First-principles data

formula, symmetry, system, functional, remark, result
TiFe2Al, P4/mmm, -, LDA, "doubtful: the average over energy may be far from the value at the Fermi level itself, and can even change the other way", spin polarization near the Fermi level -30.60 %
V2Mn4GeSi, P4/mmm, -, PBEsol, -, D(E) averaged from about 0.4 eV below to about 0.4 eV above E_F 0.743 states/eV per atom; spin polarization near the Fermi level -37.86 %; maximum local spin moment 0.574 Bohr magnetons
ZnMgTe₂, "Pna2₁, #33", -, PET-OMAD-S (machine-learned potential), -, cell volume per atom 31 Å³ per atom
V₅Ti, "Cmmm, #65", "(100)-oriented surface, slab thickness = 6.4 Å", r2SCAN, -, specific surface energy 2.5 J m⁻²
Mg₄Ca₃BaP₄H₄, "I4mm, #107", -, PET-OMat-S (machine-learned potential), -, "isotropic shear modulus μ (Hill approximation) 26.69 GPa; VRH Young's modulus 66.35 GPa; ω_max(Γ) of the simulation cell 990.6 cm^-1; E_mix (ref. BaMgPH and CaMgPH, both P4/nmm) 12.80 meV/atom; ν_H 0.243; longitudinal acoustic velocity (polycrystalline average) 5.437 km s⁻¹"
Au₂Pd₅V, "I4/mmm, #139", "(100)-oriented surface, slab thickness = 5.9 Å", r2SCAN, -, magnetization M 0.2 Bohr magnetons per atom
NbTi, "I4/mmm, #139", -, HSE03, -, D(E) averaged from about 0.4 eV below to about 0.4 eV above E_F 1.399 states/eV per atom
AuNb₂Ta₃, "Cmmm, #65", -, MS-PBEl, doubtful: it includes the strain energy of another functional's geometry, E_f -0.1 eV per atom